Calculated properties

Crystal & Symmetry & Case & Method & Remark & Density of electronic states g(E) within roughly 0.2 eV on either side of the Fermi level [states/eV per atom] \\
\hline
IrNi2 & I4/mmm & (001) surface, 5.1 Å film & HSE12 & doubtful & 1.082 \\
rhombohedral Pd8AuSn6 & R-3, rhombohedral & (0001) face, 10.9 Å thin film & HSE12s & doubtful & 0.334 \\